Calculated properties

bare W(110), reaction Hf(NMe2)4 → Hf(NMe2)3* + NMe2* (Hf(NMe2)4 = tetrakis(dimethylamido)hafnium) at a full inhibitor layer of phenol (bound by phenol → C6H5O* + ½ H2; 2.7 per nm²), 1.48 nm² cell, gas at 10 Pa / transition-state theory on r²SCAN+rVV10 (remark: not checked against measurements; with estimated vibrations) / lg(A/s⁻¹) for the forward reaction of the adsorbed reactant, T = 250 °C: 8.2 / log10 of the surface reaction rate constant relative to the adsorbed state, k in s⁻¹, T = 250 °C: -3.0
bare TiN(100), reaction MoO2Cl2 → MoO2Cl* + Cl* at a full inhibitor layer of 1-octanethiol (bound by OctSH → C8H17S* + ½ H2; 5.6 per nm²), 1.78 nm² cell, gas at 10 Pa / transition-state theory on r²SCAN+rVV10 (remark: not checked against measurements; from a constrained structure, not a true saddle; its electronic state is in doubt; the top is only an upper limit; the top may be a constrained point on the way into the layer; with estimated vibrations) / lg(A/s⁻¹) for the forward reaction of the adsorbed reactant, T = 400 °C: 12.2